| formula | symmetry | functional | result |
|---|---|---|---|
| Ca3Li4N6Si2 | #12 | r2SCAN+rVV10 | formation energy per atom -1.21 eV per atom |
| CsAg2I3 (cesium silver iodide) | #63 | r2SCAN+rVV10 | volumetric mass density 5.17 g cm⁻³; ΔE vs. competing phases -6 meV/atom; E_coh per atom 2.70 eV per atom |
| F2ORu | #9 | HSE06 | calculated smallest valence-to-conduction band separation at the same k-point 1.95 eV |
| AlCu3Ni2Pt8Zn2 | #123 | r2SCAN | maximum local magnetic moment 1.03 μ_B; magnetic polarization J 0.00 T; abs((N_↑ − N_↓)/(N_↑ + N_↓)) at EF 0.00 %; min(E_non-FM) − EFM -4 meV per magnetic atom |
| Cs4Ga4Se7Te | #1 | r2SCAN | bulk modulus K 13 GPa |
| As2BeSi | #29 | HSE06 | calculated smallest valence-to-conduction band separation at the same k-point 1.71 eV; calculated band gap with SOC 1.55 eV; volumetric mass density 4.12 g cm⁻³; ΔE vs. competing phases 5 meV/atom |
| Na2WO4 (sodium tungsten oxide) | #70 | r2SCAN | shear modulus 13 GPa; modulus of elasticity in tension 35 GPa |
| LaCoGe3 | I4mm | r2SCAN | net magnetization 0.00 Bohr magnetons per atom |